{"compound": "orthorhombic potassium arsenate monobasic", "method": "r2SCAN", "ρ_calc [g/cm^3]": 2.86, "decomposition energy (negative if stable) [meV atom⁻¹]": -30, "cohesive energy E_c [eV/atom]": 3.94, "lab value": "KH2AsO4 (I-42d): density 2.87 g/cm³ (single crystal)"}
{"compound": "vanadium trifluoride oxide", "space_group": "I-4", "method": "r2SCAN+rVV10", "enthalpy of formation [eV/atom]": -2.88}